Calculated properties

formula & case & method & remark & result \\
\hline
a-SiO$_{2}$ with a surface OH coverage of 4.1 per nm² & reaction O-H* + MoCl5 → O-MoCl4* + HCl at a full inhibitor layer of 1,3-diisopropylimidazol-2-ylidene (bound by IiPr + H* → C9H17N2*; 0.7 per nm²), at a gas pressure of 10 Pa, in a 1.45 nm² simulation cell & transition-state theory on optB88-vdW//r2SCAN+rVV10 & not checked against measurements; an unconfirmed saddle; one patch of a glass that a learned potential made; the slab has a lower form; with estimated vibrations & Arrhenius activation energy of the reaction from the adsorbed state at 400 °C 1.84 eV; log10 of the forward rate constant from the adsorbed state (s⁻¹) at 400 °C -0.6; log10 of the back-reaction rate constant in s⁻¹ at 400 °C 2.7; log10 of the reaction probability per impingement at T = 400 °C -2.8 \\
bare W(110) & reaction HfCp2Me2 → Hf(C5H5)2Me* + Me* (HfCp2Me2 = bis(cyclopentadienyl)dimethylhafnium) at a full inhibitor layer of butanal (bound by butanal → C4H7O* + ½ H2; 4.0 per nm²), 1.48 nm² cell, gas at 10 Pa & transition-state theory on optB88-vdW//r2SCAN+rVV10 & not checked against measurements; from a constrained structure, not a true saddle; other bonds change too; the inhibitors move aside, over an unknown barrier; the top may be a constrained point on the way into the layer; with estimated vibrations & Arrhenius activation energy of the reaction from the adsorbed state at 250 °C 0.33 eV; log10 of the forward rate constant from the adsorbed state (s⁻¹) at 250 °C 8.9; log10 of the reaction probability per impingement at T = 250 °C -3.8 \\
β-Si3N4(0001) with 6.0 OH and 6.0 NH per nm², carrying the product of O-H* + MoO2(acac)2 → O-MoO2(acac)* + Hacac & reaction MoO2(acac)* + H2 → MoHO2* + Hacac, at a gas pressure of 10 Pa, in a 1.50 nm² simulation cell & transition-state theory on ωB97M-V//r2SCAN+rVV10 & not checked against measurements; the slab has a lower form & Arrhenius activation energy of the reaction from the adsorbed state at 250 °C 1.39 eV; log10 of the forward rate constant from the adsorbed state (s⁻¹) at 250 °C -3.8; log10 of the back-reaction rate constant in s⁻¹ at 250 °C 9.2; Arrhenius activation energy for product desorption into the gas phase at 250 °C 0.70 eV; log10 of the desorption rate constant of the gaseous product in s⁻¹ at 250 °C 11.5; log10 of the reaction probability per impingement at T = 250 °C -16.4 \\
a-HfO$_{2}$ with a surface OH coverage of 6.7 per nm² & reaction [C5H7O2]* + HfCl4 → Cl* + [C5H7O2]HfCl3* at a full inhibitor layer of acetylacetone (enol) (bound by Hacac + OH* → C5H7O2* + H2O; 3.3 per nm²), at a gas pressure of 10 Pa, in a 1.19 nm² simulation cell & transition-state theory on r2SCAN+rVV10 & not checked against measurements; from a constrained structure, not a true saddle; one patch of a glass that a learned potential made; the top may be a constrained point on the way into the layer; with estimated vibrations & Arrhenius activation energy of the reaction from the adsorbed state at 250 °C 0.12 eV; log10 A (s⁻¹), reaction from the adsorbed state, 250 °C 13.5; log10 of the forward rate constant from the adsorbed state (s⁻¹) at 250 °C 12.3; log10 of the one-way (forward) rate per site in s⁻¹ at 250 °C, with no reverse reaction 2.5 \\
bare TiN(100) & reaction [C4H9S]* + Ru(dmbd)(CO)3 → [C4H9S]Ru(dmbd)(CO)2* + CO (Ru(dmbd)(CO)3 = tricarbonyl(2,3-dimethylbutadiene)ruthenium) at a full inhibitor layer of butanethiol (bound by BuSH → C4H9S* + ½ H2; 5.6 per nm²), less one molecule per cell,, 1.78 nm² cell, gas at 10 Pa & transition-state theory on optB88-vdW//r2SCAN+rVV10 & not checked against measurements; from a constrained structure, not a true saddle; its electronic state is in doubt; the reference layer relaxed to a lower form; with estimated vibrations & Arrhenius activation energy of the reaction from the adsorbed state at 250 °C 2.70 eV; log10 of the forward rate constant from the adsorbed state (s⁻¹) at 250 °C -14.9 \\
bare (0001) face of ruthenium & reaction HfCpCl3 → Hf(C5H5)Cl2* + Cl* (HfCpCl3 = trichloro(cyclopentadienyl)hafnium) at a full inhibitor layer of (dimethylamino)trimethylsilane (bound by SiMe3(NMe2) → SiC5H14N* + ½ H2; 1.9 per nm²), less one molecule per cell,, at a gas pressure of 10 Pa, in a 1.57 nm² simulation cell & transition-state theory on rev-vdW-DF2//r2SCAN+rVV10 & not checked against measurements; an unconfirmed saddle; with estimated vibrations & Arrhenius activation energy of the reaction from the adsorbed state at 250 °C 0.21 eV; log10 of the forward rate constant from the adsorbed state (s⁻¹) at 250 °C 11.1; log10 of the back-reaction rate constant in s⁻¹ at 250 °C 10.8; log10 of the one-way (forward) rate per site in s⁻¹ at 250 °C, with no reverse reaction 4.1 \\
hydroxylated monoclinic ZrO2(-111), with 4.5 bridging OH per nm², carrying the product of O-H* + Ru(EtCp)2 → O-Ru(EtCp)* + EtCpH & reaction Ru(EtCp)* + H2 → RuH* + EtCpH, at a gas pressure of 10 Pa, in a 1.33 nm² simulation cell & transition-state theory on ωB97M-V//r2SCAN+rVV10 & not checked against measurements; a lower path may exist; the precursor's own reaction is doubtful & Arrhenius activation energy of the reaction from the adsorbed state at 250 °C 1.53 eV; log10 of the forward rate constant from the adsorbed state (s⁻¹) at 250 °C -1.8; log10 of the back-reaction rate constant in s⁻¹ at 250 °C 2.1; log10 of the one-way (forward) rate per site in s⁻¹ at 250 °C, with no reverse reaction -10.8 \\
Si(100)-(2×1), with one H on each dimer atom, carrying the product of Si-H* + RuCpEt(CO)2 → Si-RuEt(CO)2* + CpH & reaction RuEt(CO)2* + H2 → RuH(CO)2* + C2H6 (with further changes of bonds), at a gas pressure of 10 Pa, in a 1.18 nm² simulation cell & transition-state theory on rev-vdW-DF2//r2SCAN+rVV10 & not checked against measurements; a lower path may exist; includes a rearrangement of the surface & Arrhenius activation energy of the reaction from the adsorbed state at 250 °C 0.71 eV; log10 of the forward rate constant from the adsorbed state (s⁻¹) at 250 °C 6.2 \\
amorphous Al2O3 with 7.2 OH per nm², carrying the product of O-H* + RuO4 → O-RuO3(OH)* & reaction RuO3(OH)* + H2 → (RuO3(OH)·H2)* (with its H-H bond parted), at a gas pressure of 10 Pa, in a 1.11 nm² simulation cell & transition-state theory on rev-vdW-DF2//r2SCAN+rVV10 & not checked against measurements; one patch of a glass that a learned potential made; the slab has a lower form & Arrhenius activation energy of the reaction from the adsorbed state at 250 °C 0.14 eV; log10 of the forward rate constant from the adsorbed state (s⁻¹) at 250 °C 9.8; log10 of the back-reaction rate constant in s⁻¹ at 250 °C -14.6; log10 of the reaction probability per impingement at T = 250 °C -3.1 \\
bare (111) face of copper & reaction C2H3O2* + NH3 → AcOH + NH2* at a full inhibitor layer of acetic acid (bound by AcOH → C2H3O2* + ½ H2; 6.7 per nm²), at a gas pressure of 10 Pa, in a 1.48 nm² simulation cell & transition-state theory on r2SCAN+rVV10 & this method missed its lab check on layers' densities and losses; includes a rearrangement of the surface; other bonds change too & Arrhenius activation energy of the reaction from the adsorbed state at 250 °C 0.69 eV; log10 A (s⁻¹), reaction from the adsorbed state, 250 °C 12.7; log10 of the forward rate constant from the adsorbed state (s⁻¹) at 250 °C 6.0 \\